Calculated properties

r2SCAN, with faces that a learned potential relaxed and DFT didn't run on La2Sn2O7 in Fd-3m finished: formation energy of a 5 nm nanoparticle from MLIP-relaxed slabs (no DFT relaxation) = -2.651 eV/atom
r2SCAN+rVV10, with faces that a learned potential relaxed and DFT didn't run on ordered In₀.₅Ga₀.₅Bi in No. 122, face: (0 0 1) finished: formation energy of a 5 nm nanoparticle from MLIP-relaxed slabs (no DFT relaxation) = 0.113 eV/atom